SnWS4 (space group Imma), biaxial ε∥ = -2%, (001) plane by MACE-MPA-0 (machine-learned potential) -> mean atomic volume 22 Å³/atom
CrBr3 (chromium tribromide), two-dimensional crystal, strained +1% along both in-plane axes by HSE06 -> IP 7.6 eV
AlLa3O6 (space group R32) by PBEsol -> electron effective mass 0.56 m0
Si (space group Pm-3m), -2% biaxial strain in the (111) plane by GFN1-xTB (tight binding) -> density of states N(E) averaged over approximately EF ± 0.2 eV 0.605 states/eV per atom, average Fermi velocity 8.175 10⁵ m/s, total energy per atom referenced to zero strain 9.251 meV atom⁻¹, direction-averaged in-plane stress σip (positive for tension) -4.203 GPa